Calculated properties

SCAN gives the strontium calcium mercury germanide SrCa3Hg2Ge2 in #115 a ΔH_mix relative to Sr2HgGe (Fm-3m) and Ca2HgGe (Fm-3m) of 7.269 meV atom⁻¹.
SCAN predicts that SrCaHgGe in I-4m2 has a ΔH_mix relative to Sr2HgGe (Fm-3m) and Ca2HgGe (Fm-3m) of 12.81 meV atom⁻¹.